When the (100) face of TlSe-type InTe is calculated with RPBE (remark: relaxed again to a volume 13% larger than its try's), the RPBE adsorption energy of CO is -0.03 eV, the RPBE adsorption energy of COOH is 1.05 eV and the difference in adsorption energies ΔΔE_ads(CO − COOH) at the RPBE level is -1.08 eV.